In the lab, unstrained Fe3Ge (Ni3Sn type, P63/mmc) shows a saturation moment per atom of 1.43 μB. r2SCAN-L predicts that D019 Fe3Ge (+1.2% uniaxial strain along [0001]) has a magnetic moment per atom of 1.65 μB per atom.
rMS-RPBEl gives BrCs2F6Fe [I4/mmm, No. 139] a magnetic moment per atom of 0.30 μB per atom.
PBEsol+SOC predicts that CoMnNi2Pd2 [P2/m, No. 10] (-1.5% uniaxial strain along [010]) has a magnetic moment per atom of 1.15 μB per atom.
TM predicts that Co8Ni [I4/mmm, No. 139] has a magnetic moment per atom of 1.61 μB per atom.
BEEF-vdW predicts that Co3Pt [P-6m2, No. 187] has a magnetic moment per atom of 1.38 μB per atom.
r2SCAN+rVV10 predicts that FeSe5TeV2 [Cm, No. 8] (on the lattice of FeV2TeS5) has a magnetic moment per atom of 0.27 μB per atom.
PBEsol predicts that FeCu2 [P21/m] (+4.5% shear strain between [100] and [010]) (remark: not the ground state) has a magnetic moment per atom of 0.00 μB per atom.
PBEsol predicts that AlCo7 [Fm-3m, No. 225] (+0.8% biaxial strain in the (001) plane) has a magnetic moment per atom of 1.22 μB per atom.
LDA (VWN) gives Al3CoRh2 [P4/mmm, No. 123] a magnetic moment per atom of 0.00 μB per atom.
HSE06 gives MgO4V2 [Cmcm, No. 63] (spins ferromagnetic) a magnetic moment per atom of 0.57 μB per atom.
In the lab, unstrained Co (fcc, Fm-3m) shows a saturation moment per atom of 1.7 μB (approximate value). PBEsol predicts that cobalt (Co) [Fm-3m, No. 225] (-3% uniaxial strain along [001]) has a magnetic moment per atom of 1.63 μB per atom.
r²SCAN gives Au4Cr [I4/m, No. 87] (spins parallel) a magnetic moment per atom of 0.81 μB per atom.